gaseous Si(iBu)F3⁻ (doublet, anion of: trifluoro(isobutyl)silane) was studied in ωB97X-D3(BJ) (remark: the ion is at best metastable), where its ∠(F–Si–F)_max equals 164 degrees.